crystal  symmetry  case  functional  result
C4H12F4O2Se2Sn2  P-1  -  r2SCAN+D3(BJ)  longest F bond length in the first coordination shell 2.395 Å
perfluoromethane phase II  -  at 6 GPa  HSE06+D3  longest F bond length in the first coordination shell 1.321 Å; volumetric change -24.78 %
C23H6F10O2S2  P-1  at 1 GPa  rVV10  longest F bond length in the first coordination shell 1.357 Å; volumetric change -5.553 %
F6MgV  C2/m  +1% biaxial strain in the (100) plane  DFT (r2SCAN)  longest F bond length in the first coordination shell 1.978 Å; strain component in the direction normal to (100) -0.209 %
baddeleyite-type scandium oxide fluoride  -  +1% biaxial strain in the (001) plane  DFT (r2SCAN)  longest F bond length in the first coordination shell 2.265 Å; strain component in the direction normal to (001) -0.672 %
Ag5F2O4P  Amm2  -3% uniaxial strain along [100]  hybrid DFT (HSE06)  longest F bond length in the first coordination shell 2.608 Å; mean transverse normal strain 1.617 %
AgBi2F8  C2/m  at 10 GPa  DFT (r2SCAN)  longest F bond length in the first coordination shell 2.747 Å; volumetric change -10.79 %
F8IO2Sb  P21/c  at 6 GPa  r2SCAN+D3(BJ)  longest F bond length in the first coordination shell 1.869 Å; volumetric change -16.34 %